Simulation summary

Crystal; Symmetry; Functional; Result
Rb3Zn2MnF9; P-3m1; r²SCAN+U; "quadrupole coupling size (Mn) 1.32 MHz; highest NQR line (Mn) 0.397 MHz"
ScNbPd2Sn2; Pmn21; r²SCAN; "quadrupole coupling size (Nb) 17.6 MHz; highest NQR line (Nb) 2.85 MHz"